Simulation summary

monoclinic WMoSiGe₃ (Cm) by WC => DOS within ~0.2 eV of E_F 0.200 states/eV per atom
Co4PdNi (P-6m2) by DFT-PBEsol => ΔH_f 0.06 eV per atom
tetragonal ScMnSi (P4/nmm), (100) surface, 5.6 Å slab by hybrid DFT (HSE06) => net magnetic moment μ 1.10 μ_B/atom
VAu3 (P4/nmm), (110) surface, 11.0 Å film by DFT (r2SCAN) => work function Φ 4.82 eV
orthorhombic Fe₃Ir (Pmmn), (100) surface, 6.0 Å slab by DFT (r2SCAN) => net magnetic moment μ 2.49 μ_B/atom
hexagonal Zr₃IrNi₂Zn₃ (P6̄2m), (101̄0) surface, 6.1 Å slab by DFT (LDA) (remark: doubtful: it includes the strain energy of another functional's geometry) => surface energy γ 2.60 J m-2
double perovskite Ca₂MnWO₆, Mo(W) center, substitution level 1/4 by DFT-PBEsol (remark: not the ground state; doubtful: the moment doesn't fit the electron count, so bands are partly filled on this k-mesh) => net spin magnetisation per cell 19.77 μ_B, largest on-site spin moment 3.991 μ_B
orthorhombic BiSbS₂I₂ (Pmn2₁) by rev-vdW-DF2 => harmonic mean of the directional hole effective masses 0.596 m_0
rhombohedral Al₇P₆Sb (R3), Si(P) center (site 2 of 2), substitution level 1/24 by hybrid DFT (HSE06) => computed largest E_g near the Fermi energy 1.542 eV, computed highest occupied to lowest unoccupied eigenvalue gap 0.000 eV
monoclinic Ca₃Y₃As₂PS₃ (Cm) by hybrid DFT (HSE06) => volume 23.9 Å³/atom
tetragonal La₂Rh₃NiAs₄ (P4̄m2) by DFT (LDA) => DOS within ~0.4 eV of E_F 0.616 states/eV per atom
tetragonal Pd₂AuGa₂ (P4/mbm), Cu(Au) center, substitution level 1/6 by BEEF-vdW => DOS within ~0.4 eV of E_F 0.297 states/eV per atom
tetragonal Cu₈Sn (I4/mmm), neutral v(Cu) center (next to 10 Cu and 2 Sn), supercell of 27 atoms, under copper-rich conditions by DFT-PBEsol => defect formation enthalpy ΔH_f 0.74 eV
tetragonal Au₂LiPO₄ (I4̄) by MACE-MPA-0 (machine-learned potential) => ΔH_f -1.31 eV per atom
trigonal In₂Ga₄N₅As (P3), neutral v(In) center (4-fold site), 36-atom simulation cell by hybrid DFT (HSE06) => computed highest occupied to lowest unoccupied eigenvalue gap 0.586 eV, net spin magnetisation per cell 3 μ_B, largest on-site spin moment 0.664 μ_B
tetragonal CsCo₂Se₂ (I4/mmm), I(Se) center, substitution level 1/10 by DFT-PBEsol => substitution energy E_sub 1.09 eV
monoclinic Na₂BiSbTe₄ (P2/m) by DD-RSH-CAM => computed largest E_g near the Fermi energy 1.283 eV, computed highest occupied to lowest unoccupied eigenvalue gap 1.283 eV
LaAuAsH (P3m1) by PET-OMat-S (machine-learned potential) => bulk elastic modulus 76 GPa
orthorhombic Ti₃Sn, (010) surface, 15.6 Å slab by DFT-PBEsol => surface energy γ 1.74 J m-2
FeNi5 (P4/mmm), (110) surface, 10.4 Å film by hybrid DFT (HSE06) (remark: doubtful: the run may have ended in a false, metastable or unconverged electronic or spin state) => largest on-site spin moment 3.381 μ_B
trigonal HgAsP (P3m1), (112̄0) surface, 5.2 Å slab by mBEEF (remark: doubtful: it includes the strain energy of another functional's geometry) => surface energy γ 0.29 J m-2
orthorhombic PbGaBO₄ (Pnma), Si(Ga) center, substitution level 1/4 by hybrid DFT (HSE06) => computed largest E_g near the Fermi energy 3.134 eV, computed highest occupied to lowest unoccupied eigenvalue gap 0.000 eV
InGeS₃, Te(S) center in a sheet, Te doping level: 16.7% by r2SCAN+SOC (remark: doubtful) => ionisation energy 6.31 eV
cadmium iodide (CdI₂), Te(I) center in a sheet, substitution level 1/24 by hybrid DFT (HSE06) => electron affinity χ 6.00 eV